When Ca replacing Nb (Ca<sub>Nb</sub>) in trigonal NbLiO<sub>3</sub> is calculated with r2SCAN meta-GGA (remark: this charge state isn't settled), the calcium Bader net charge at a total defect charge of +3 is 1.62 e.
We ran r2SCAN+rVV10 on Ca replacing Cd (Ca<sub>Cd</sub>) in zincblende CdTe in F-43m and found that its calcium Bader net charge at a total defect charge of 0 is 1.46 e.
When Ca adsorbed on free-standing single-layer 2H-WSe<sub>2</sub> is calculated with HSE06 hybrid DFT (remark: such sites, shapes and spins missed their lab check), the Bader charge of the Ca atom in charge state -1 is 0.89 e.